DFT results

Within HSE06, La-site P (P_La) in A-La2O3 (chemical potentials referenced to the elemental phases) (remark: a hybrid suits this metal reservoir poorly; not checked against measurements) is found to have a formation energy for E_F in the middle of the band gap of 2.69 eV, a favoured charge state with the Fermi energy at the middle of the band gap of 2 e, an energy of formation for net charge +2 with the electron chemical potential at the VBM of -2.58 eV and an energy of formation for net charge 0 with the electron chemical potential at the VBM of 5.00 eV.